First-principles data

LiTaY (P6_3/mmc, no. 194) by r2SCAN -> volume 21.2 Å^3/atom
MgTe2Zn (P-4m2, no. 115) by PBE+D3 -> theoretical direct band gap 1.621 eV